Calculated properties

DFT (r2SCAN) predicts that double perovskite Ba2MgUO6 has a cell volume per atom of 15 Å³/atom.

When unstrained MnSi (P213) is measured, the density is 5.9 g/cm³ (288 K). DFT (PBEsol) predicts that B20 MnSi in P213 (+1% uniaxial strain along [001]) has a mass density of 6.085 g/cm3, a mean nearest-neighbor separation of 2.271 Å, a minimum distance from Mn to its nearest neighbors of 2.271 Å, a longest Mn–X distance (X = first-shell neighbor) of 2.769 Å and a mean transverse normal strain of -0.224 %.